Computed values

monoclinic Mg6SeS5 (Pm, No. 6) by r2SCAN+rVV10 (remark: doubtful: it includes the strain energy of another functional's geometry) -> excess enthalpy over a mechanical mixture of R3m MgSe and R3m MgS 4.672 meV atom⁻¹